Simulation summary

| Crystal | Symmetry | Case | Functional | Result |
|---|---|---|---|---|
| wurtzite Si0.5Ge0.5 | P63mc, hexagonal | - | HSE06@PBE | computed Eg (direct) 1.070 eV |
| hexagonal TaSiC2 | P63mc, hexagonal | - | optB88-vdW | density of states N(E) averaged over approximately EF ± 0.2 eV 0.349 states/eV per atom |
| monoclinic hafnium(IV) iodide | P2/c, monoclinic | - | GLLB-SC | computed Eg (direct) 3.261 eV |
| trigonal CoCu | P3m1, trigonal | biaxial ε∥ = -0.5%, (0001) plane | DFT (PBE) | net magnetization 0.8 Bohr magnetons per atom |